V2NbCo3 intermetallic (P4/mmm, No. 123) by DFT-PBEsol → bulk elastic modulus 225 GPa
Sr6TaO8 (Fm-3m) by SevenNet-l3i5 (machine-learned potential) → bulk elastic modulus 73 GPa
Al2OTe2 (Imm2, No. 44) by DFT-PBEsol → bulk elastic modulus 16 GPa
lithium magnesium cadmium antimonide Li2MgCdSb2 (P-4m2, No. 115), same cell size and shape as Li2MgCdBi2 by MACE-MPA-0+D3(BJ) (machine-learned potential) → bulk elastic modulus 29 GPa
calcium lead telluride CaPb2Te3 (Immm, No. 71), same cell size and shape as CaSn2Te3 by DFT-PBEsol → bulk elastic modulus 53 GPa
Ti3MnFe2 intermetallic (P4/mmm, No. 123) by DFT-PBEsol → bulk elastic modulus 205 GPa
sodium lithium niobium telluride NaLiNb2Te4 (P-3m1, No. 164), same cell size and shape as NaLiNb2Se4 by PET-OMat-S (machine-learned potential) → bulk elastic modulus 126 GPa
Fe5CoNi4 intermetallic (Cmmm, No. 65) by SevenNet-l3i5 (machine-learned potential) → bulk elastic modulus 207 GPa